Within DFT-r2SCAN, ordered Sn0.125Si0.875 (No. 25) is found to have a polycrystalline transverse sound velocity of 4.486 km/s and a ΘD (elastic) of 529.9 K. Within PET-MAD-S 1.6+D3(BJ) (machine-learned potential), Sc2SeS2 (No. 6) is found to have a polycrystalline transverse sound velocity of 2.940 km/s and a ΘD (elastic) of 344.8 K. Within DFT-PBEsol, Cd2Sc3InO8 (No. 166) is found to have a polycrystalline transverse sound velocity of 3.080 km/s and a ΘD (elastic) of 437.0 K. Within LC-ωPBE, Cs3NaMoWO8 (No. 156) is found to have a polycrystalline transverse sound velocity of 1.451 km/s and a ΘD (elastic) of 175.3 K. Sr2AlGa3S4Se4 (No. 6) was studied in PET-OMat-S (machine-learned potential), where its polycrystalline transverse sound velocity equals 2.212 km/s and its ΘD (elastic) equals 246.2 K. Within DFT-HSE06, Mg2RuInGa2 (No. 12) is found to have a polycrystalline transverse sound velocity of 2.901 km/s and a ΘD (elastic) of 366.1 K. Cs2RbKH4 (No. 123) was studied in DFT-PBEsol, where its polycrystalline transverse sound velocity equals 1.677 km/s and its ΘD (elastic) equals 181.9 K. Ga2Al4N3As3 (Pmm2) was studied in DFT-PBEsol, where its polycrystalline transverse sound velocity equals 3.508 km/s and its ΘD (elastic) equals 465.8 K. Pb2AlNbO6 (Pmm2) was studied in DFT-PBEsol, where its polycrystalline transverse sound velocity equals 3.234 km/s and its ΘD (elastic) equals 465.6 K. SrScAgS3 (No. 63) was studied in DFT-PBEsol, where its polycrystalline transverse sound velocity equals 2.566 km/s and its ΘD (elastic) equals 311.1 K. Li2CdSiS3Te (No. 8) was studied in DFT-PBEsol, where its polycrystalline transverse sound velocity equals 2.167 km/s and its ΘD (elastic) equals 257.2 K. FrAgCu2Te2 (No. 12) was studied in DFT-PBEsol, where its polycrystalline transverse sound velocity equals 1.152 km/s and its ΘD (elastic) equals 116.8 K. LaBiInS4Cl (No. 8) was studied in DFT-PBEsol, where its polycrystalline transverse sound velocity equals 2.261 km/s and its ΘD (elastic) equals 263.4 K. Y2LuCd3 (No. 164) was studied in PET-OMat-S (machine-learned potential), where its polycrystalline transverse sound velocity equals 1.917 km/s and its ΘD (elastic) equals 215.4 K. Li2MgSnSe3S (No. 1) was studied in DFT-PBEsol, where its polycrystalline transverse sound velocity equals 1.881 km/s and its ΘD (elastic) equals 216.3 K. ordered AlAs0.5Sb0.5 (No. 115) was studied in DFT-PBEsol, where its polycrystalline transverse sound velocity equals 2.880 km/s and its ΘD (elastic) equals 322.1 K. Within DFT-PBEsol, Cs2TeBr4I2 (No. 139) is found to have a polycrystalline transverse sound velocity of 1.133 km/s and a ΘD (elastic) of 111.2 K. RbK3Zn2Se4 (No. 8) was studied in MACE-MPA-0+D3(BJ) (machine-learned potential), where its polycrystalline transverse sound velocity equals 1.543 km/s and its ΘD (elastic) equals 167.5 K. Within DFT-r2SCAN, Ca3SnSe4 (No. 65) is found to have a polycrystalline transverse sound velocity of 2.747 km/s and a ΘD (elastic) of 303.2 K. Al2Si2O7 (No. 12) was studied in DFT-PBEsol, where its polycrystalline transverse sound velocity equals 4.823 km/s and its ΘD (elastic) equals 751.9 K. Within PET-OMat-S+D3(BJ) (machine-learned potential), MgZn5S2Te4 (No. 8) is found to have a polycrystalline transverse sound velocity of 2.159 km/s and a ΘD (elastic) of 243.9 K. Within DFT-PBEsol, YSn3As4 (No. 221) is found to have a polycrystalline transverse sound velocity of 2.430 km/s and a ΘD (elastic) of 280.3 K. Within SevenNet-l3i5 (machine-learned potential), Ba2HfZrAu4Ga4 (No. 44) is found to have a polycrystalline transverse sound velocity of 1.388 km/s and a ΘD (elastic) of 161.8 K. Mg2RhAl2In (C2/m) was studied in DFT-PBEsol, where its polycrystalline transverse sound velocity equals 3.097 km/s and its ΘD (elastic) equals 392.0 K. SrTiF5 (No. 15) was studied in DFT-PBEsol, where its polycrystalline transverse sound velocity equals 2.688 km/s and its ΘD (elastic) equals 354.1 K. IrRu3 (No. 194) was studied in DFT-PBEsol, where its polycrystalline transverse sound velocity equals 3.757 km/s and its ΘD (elastic) equals 521.8 K. HfZr3V4Ge4 (No. 107) was studied in PET-OMat-S (machine-learned potential), where its polycrystalline transverse sound velocity equals 2.420 km/s and its ΘD (elastic) equals 315.9 K. Within PET-MAD-S 1.6 (machine-learned potential), Nb7MoC4 (P3m1) is found to have a polycrystalline transverse sound velocity of 2.957 km/s and a ΘD (elastic) of 411.3 K. HfPdSi (C2/m) was studied in DFT-PBEsol, where its polycrystalline transverse sound velocity equals 2.817 km/s and its ΘD (elastic) equals 372.7 K. Within DFT-PBEsol, Li2YAlSeS3 (No. 6) is found to have a polycrystalline transverse sound velocity of 3.158 km/s and a ΘD (elastic) of 394.8 K. Within PET-OMAD-S (machine-learned potential), ordered PtSi0.75Ge0.25 (No. 6) is found to have a polycrystalline transverse sound velocity of 2.153 km/s and a ΘD (elastic) of 291.1 K. Within PBE0, K2SeSO8 (P1) (remark: doubtful: it relaxed to a cell whose proportions differ from the given one's by over 8%) is found to have a polycrystalline transverse sound velocity of 1.868 km/s and a ΘD (elastic) of 239.5 K.